DFT results

| compound | system | theory | remark | result |
|---|---|---|---|---|
| OH-covered a-InGaZnO4 with 6.9 OH sites per nm² | reaction O-SiH(NMe2)2* + H2O → O-SiH(NMe2)(OH)* + HNMe2 (co-reactant's ligand exchange; following O-H* + SiH(NMe2)3 → O-SiH(NMe2)2* + HNMe2; the grafted Si is bonded to one O of the surface), 1.16 nm² cell | transition-state theory on rev-vdW-DF2//r2SCAN+rVV10 | r2SCAN+rVV10 missed its lab check on barriers; a higher saddle may lie on the way; one patch of a glass that a learned potential made | log10 of the rate of crossing the barrier in s⁻¹ (from the gas at 1 Torr, per free site, 100 °C) 0.4; log10 of the rate of crossing the barrier in s⁻¹ (from the gas at 1 Torr, per free site, 200 °C) 0.8; log10 of the rate of crossing the barrier in s⁻¹ (from the gas at 1 Torr, per free site, 300 °C) 1.0; log10 of the rate of crossing the barrier in s⁻¹ (from the gas at 1 Torr, per free site, 400 °C) 1.1; log10 of the rate constant of crossing the barrier in s⁻¹ (from the adsorbed state, 100 °C) 2.2; log10 of the rate constant of crossing the barrier in s⁻¹ (from the adsorbed state, 200 °C) 4.4 |
| tantalum-doped α-Ga2O3, R-3c, with Ta substituting for 1.56% of the Ga atoms (6.5×10²⁰ /cm³) | periodic array of neutral dopants, at the undoped r2SCAN lattice, site symmetry 1, no spin-orbit coupling | LAK on r2SCAN geometries | the same calculation in HSE06 missed its lab check; another form is close in energy, and other methods may prefer it | Fermi level above the valence band edge 4.730 eV; optical effective mass of the electrons 0.385 m_e; unscreened plasma energy 1.52 eV |
| c-In2O3 | N_O–N_O center, charge +3, C2 symmetry, atom: one of the defect's two N, with 1 N and 2 In as neighbours | r2SCAN | - | single-atom (Einstein) wavenumber (stiffest axis, with all other atoms held) 1296 cm-1; single-atom (Einstein) wavenumber (middle axis, with all other atoms held) 337 cm-1; single-atom (Einstein) wavenumber (softest axis, with all other atoms held) 242 cm-1 |
| amorphous In-Ga oxide (In:Ga = 1:5) | Ga atom (bonded to 4 O; 2.61 Å from the defect) at interstitial H (charge -1; as a hydroxyl; nearest metals In at 2.5 Å, Ga at 2.6 Å, Ga at 2.6 Å, In at 3.0 Å and Ga at 3.2 Å) | LAK on r2SCAN geometries | such values missed their lab check; a learned potential made the glass; metals trap two of the electrons, and in HSE06 such forms are almost never as stable as charge +1 | quadrupole coupling C_Q of ⁷¹Ga 25.1 MHz |
| transition state in the aqueous cleavage of the Si-O bond of Si(CH3)2-O in the ring Si(CH3)2O(SiH2O)3 (a cluster model of a low-k organosilicate) by water | 3 further explicit waters, in pure water, direct path with no adduct; at this point: Si-O forms, Si-O breaks and 4 H transfers | B3LYP-D4/C-PCM | - | Si-O distance (bond to the leaving group) 1.999 Å; magnitude of the imaginary frequency 456 cm-1; Si-O distance (forming bond) 1.807 Å; angle between the forming bond and the bond to the leaving group 168 degrees |
| Ag-decorated Σ13(510)/[001] STGB in bcc-Mo | substituting for Mo, 1.32 solute atoms per nm² | PBEsol + Landauer transport | the same calculation in r2SCAN missed its lab check on pure metals' clean boundaries; may not be converged | specific resistance added to the clean boundary's 0.208 fΩ m²; specific resistance 0.768 fΩ m²; mean electron reflection probability 49.4 %; Landauer conductance per area 0.6431 ×10¹⁵ S/m² |
| 4H-SiC | complex formed by a C interstitial and a vanadium-for-Si substitution, 4H polytype, charge +3, Cs symmetry, local vibrational mode: the 2nd highest of 4 | HSE06 at r2SCAN's lattice | may lie within the host's longitudinal optical band | harmonic wavenumber 1006 cm-1 |
| perovskite BaTiO3 supercell of 8 formula units with 2 Ba replaced by Nd and another 1 Ba removed | lowest arrangement found, stress-free, space group P4mm, pseudocubic axes a ≤ b ≤ c | r2SCAN+rVV10 | not checked against measurements; includes local shifts around the defects | mean polar displacement of Ti along a 0.000 Å; mean polar displacement of Ti along b 0.000 Å; mean polar displacement of Ti along c 0.143 Å |
| formation of SiH2CH3* and H* from SiH3CH3* on the Co/Si-terminated CoSi(100) slab with CH2CHCH2 preadsorbed at a surface density of 3.4 nm⁻² | 1.17 nm² cell | harmonic transition-state theory on r2SCAN+rVV10//rev-vdW-DF2 | the same calculation in rev-vdW-DF2 missed its lab check on clean surfaces' barriers; the barrier may be too high, as the path starts above the reactants' lowest state; the layer rearranges into a higher form than its reference, and a lower one may exist; the slab's lower magnetic state isn't used | log10 of the reaction probability per collision from the gas (300 °C, if the layer doesn't block it) 0.0 |
| monoclinic ZrO2(010) between TiN(001) electrodes with 5.5 more O per nm² | Ti atom (bonded to 5 N at 1.96 to 2.16 Å and 1 O at 2.16 Å; bonded to the added O; 2.2 Å into the electrode from the electrode's other outer plane) at O on N's site (4.3 Å into the electrode from the electrode's outer plane) in a stack | PBEsol ΔSCF on r2SCAN geometries | atoms' shifts narrowly missed their lab check; one small model of the interface | core-level Ti 2p binding-energy shift (relative to the same atom without the defect) 0.09 eV; initial-state part of the Ti 2p shift (relative to the same atom without the defect) 0.19 eV; final-state (screening) part of the Ti 2p shift (relative to the same atom without the defect) -0.10 eV |
| the reaction Ir(EtCp)(chd)* + O* → Ir(cyclo[C(CHCH3)CHCHCHCH])(chd)* + OH* on Ir(211) precovered with 7.7 O per nm² | 1.82 nm² cell, chd: 1,3-cyclohexadiene | optB88-vdW//rev-vdW-DF2 | the same calculation in rev-vdW-DF2 missed its lab check on clean surfaces' barriers; an adsorbate's ring lies on the surface, and has nearly left its metal | activation barrier from the separately adsorbed reactants 1.46 eV |
| Ga2O3(010) (β phase) after fluorination, 2.9 terminal and 8.7 bridging F atoms per nm² | surface Ga atom (bonded to 3 F and 3 O; 1.5 Å below the adsorbate-free surface's top heavy atom) beside reacted SiMe3Cl (split into C3H9Si (on F) and Cl (on Ga)), coverage 0.73 per nm² | HSE06 ΔSCF on r2SCAN+rVV10 geometries | its lab check passed, but had no case like this; the surface is metastable, as it has a lower form; its calibration, in a metal, may not carry over; other products may be lower | core-level Ga 2p3/2 binding energy (from the vacuum level of the adsorbate-free surface, calibrated to one measured line) 1124.66 eV |
| amorphous mixed oxide of indium, gallium and zinc in the atomic proportions 4:1:1 | In atom (bonded to 5 O; 3.21 Å from the defect) at an O vacancy holding one H (charge -1; as H on metal; the missing O was bonded to 1 In and 2 Ga; nearest metals Ga at 1.6 Å, In at 1.7 Å, Ga at 2.1 Å, In at 3.5 Å and In at 3.6 Å) | r2SCAN | such values missed their lab check, which had only other elements; a learned potential made the glass; it may ionize in a larger cell; metals trap two of the electrons, and in HSE06 such forms are almost never as stable as charge +1; the sign means little, as η is near 1 | quadrupole coupling C_Q of ¹¹⁵In 116 MHz; field-gradient asymmetry η 0.97 |
| amorphous In-Ga-Zn oxide (In:Ga:Zn = 2:3:1) | O atom (bonded to 3 Ga; 3.51 Å from the defect) at an O vacancy (charge 0; the missing O was bonded to 1 In and 2 Ga; nearest metals Ga at 1.5 Å, In at 1.9 Å, Ga at 2.4 Å, Ga at 3.3 Å and Ga at 3.7 Å) | LAK on r2SCAN geometries | such values missed their lab check; a learned potential made the glass | quadrupole coupling C_Q of ¹⁷O 4.83 MHz |
| the aqueous cleavage of the Ge-O bond of Ge(GeH3)3-OH (a cluster model of germanium) by HF2⁻ | 3 further explicit waters, etchant at 1 mol/L, associative path | ωB97M-V/SMD//B3LYP-D4 | this method missed its lab check; the change with temperature is unreliable | Gibbs energy barrier at 80 °C (largest rise from the reactants or any minimum reached first) 50.7 kJ/mol; log10 of the Eyring rate per bond in s⁻¹ (80 °C, 1 mol/L of etchant) 5.4 |
| Mg at the Σ3 (111)[1-10] symmetric tilt grain boundary in bcc W | substituting for W, 5.75 solute atoms per nm² | r2SCAN + Landauer transport | this method missed its lab check on pure metals' clean boundaries; may not be converged | specific resistance added to the clean boundary's 1.38 fΩ m²; specific resistance 2.85 fΩ m²; mean electron reflection probability 70.6 %; Landauer conductance per area 0.2482 ×10¹⁵ S/m² |